First-principles data

Task: estimate the r²SCAN result for the B20 CoSi(001) / about 10 Å of melt-quenched TiN / B20 CoSi(001) junction (best of 3 small samples by total energy, bottom/middle/top order, close-packed rows ∥ close-packed rows) (remark: a learned potential made the glass; the film is partly ordered).
Answer: q_Bader(N), interlayer average -1.69 e and q_Bader(Ti), interlayer average 1.78 e

Q: What does r²SCAN give for the CsCl-type RuAl(110)/7.9 N atoms per nm²/CsCl-type RuAl(110) junction (written bottom/top, parallel close-packed rows) (remark: an idealized interface; a lower structure may exist)?
A: The q_Bader(N), interlayer average is -1.77 e, the closest N-Al approach is 1.82 Å and the closest N-Ru approach is 2.05 Å.